Simulation summary

H-covered Si(001)-2×1, with one Sb atom just under the site, reaction H* + H* → H2(g) (recombinative desorption) at the two atoms of one dimer (Si-H and Si-H), 2.36 nm² cell / RPBE//r2SCAN+rVV10 (remark: not checked against measurements) / overall reaction energy, products separated 0.94 eV / reaction energy ΔE before by-product desorption, products adsorbed 0.98 eV / desorption energy of the gaseous product -0.04 eV
t-Hf0.5Zr0.5O2 (space group P42/nmc) with uncompensated vacancies on 1.56% of the O sublattice, film constrained in plane to the (111) net of the polar phase, biaxially strained by +2%, own lowest-energy orientation, alloy modeled by one Hf16Zr16O63 SQS / r2SCAN+rVV10 (remark: not checked against measurements; the tetragonal cell is distorted, and is tetragonal only on average) / shortest lattice parameter of the pseudocubic cell 5.092 Å / middle pseudocubic lattice parameter 5.095 Å / largest pseudocubic lattice parameter 5.235 Å
β-Si3N4 (P63/m), As on Si's site, net spin 1 μB at charge -2 and 0 μB at charge -3 / DD-r2SCAN (remark: it has rearranged away from the named sites; one charge is never the lowest (negative U); such values missed their lab check) / PL band width W(0 K) for hole capture by the -3 state 0.58 eV
CH3CHCHC adsorbed on Si-terminated CoSi2(111) / r2SCAN+rVV10//rev-vdW-DF2 (remark: the same calculation in rev-vdW-DF2 missed its lab check) / formation energy ΔEf with respect to gaseous CH4 and H2 4.53 eV
Mo(110), with half a layer of O in threefold hollows (2×1), N atom (bonded to H, N and C) of intact adsorbed benzotriazole, coverage 0.89 per nm² / RPBE ΔSCF on r2SCAN+rVV10 geometries (remark: its lab check passed, but had no case like this) / nitrogen 1s electron binding energy below the Fermi level after calibration against a single experimental peak 400.47 eV
bare TiN(100), reaction Hf(NMe2)3* → Hf(NMe2)2* + NMe2* (further dissociation; following Hf(NMe2)4 → Hf(NMe2)3* + NMe2*; the grafted Hf is bonded to one N of the surface), 1.16 nm² cell / transition-state theory on RPBE//r2SCAN+rVV10 (remark: not checked against measurements; its electronic state is in doubt) / common logarithm of the reaction rate constant over the barrier (s⁻¹) at T = 100 °C -7.4 / common logarithm of the reaction rate constant over the barrier (s⁻¹) at T = 200 °C -3.1 / common logarithm of the reaction rate constant over the barrier (s⁻¹) at T = 300 °C -0.2 / common logarithm of the reaction rate constant over the barrier (s⁻¹) at T = 400 °C 1.8
bare GaN(10-10), surface N atom (bonded to 3 Ga, and to Hf of the adsorbate; 0.2 Å above the adsorbate-free surface's top heavy atom) beside the adsorbed product of the step Hf(NMe2)4 → Hf(NMe2)3* + NMe2*, coverage 1.01 per nm² / HSE06 ΔSCF on r2SCAN+rVV10 geometries (remark: its lab check passed, but had no case like this; the product may have lower forms) / N 1s core-level binding energy (CLBE, from the surface's pre-adsorption vacuum level, aligned to one measured peak) 402.04 eV / N 1s chemical shift referenced to the substrate's own N 1s line 0.25 eV
a-InZnO (In:Zn = 2:1), O atom (bonded to 3 In and 1 Zn; 3.91 Å from the defect) at interstitial H (charge -1; as H on metal; nearest metals Zn at 1.7 Å, In at 1.8 Å, Zn at 3.0 Å, In at 3.2 Å and In at 3.3 Å) / LAK on r2SCAN geometries (remark: such values missed their lab check; a learned potential made the glass; usually not the lowest form at this charge; the sign means little, as η is near 1) / ¹⁷O quadrupole coupling constant (C_Q) 1.70 MHz
low-density amorphous InGaZnO4 (5.53 g/cm³), 12 O atoms (those within 4 Å of the defect) at an O vacancy (charge 0; the missing O was bonded to 1 In, 2 Ga and 1 Zn; nearest metals Zn at 1.5 Å, Ga at 1.7 Å, Ga at 2.3 Å, In at 2.4 Å and Ga at 3.7 Å) / r²SCAN (remark: not checked against measurements; a learned potential made the glass) / site-averaged initial-state O 1s CLBE shift relative to the same sites without the defect -0.01 eV
Ca4Rh3H12 (No. 229), crystal structure from r2SCAN / r²SCAN / mean Fermi velocity vF 8.60 ×10⁵ m/s
CH3CO⁻ formation through loss of neutral OH in DEA to gaseous AcOH, parent molecule: acetic acid / B2GP-PLYP-D3(BJ)//ωB97X-D3(BJ) (remark: not checked against measurements) / thermochemical threshold Eth(0 K) 4.27 eV
Al (Fm-3m), under a constant hydrostatic tension of 2 GPa, in tension along [111], other stresses relaxed, stress and strain counted from the hydrostatic state / r²SCAN (remark: past the first instability in r2SCAN) / lowest phonon frequency at 17.5% tensile strain (small-supercell wavevectors, translational modes excluded, negative if imaginary) -1.53 THz